First-principles data

* NpNa2Cs2Se4 [C2/m, No. 12]: r²SCAN+rVV10 heat of formation -1.46 eV/atom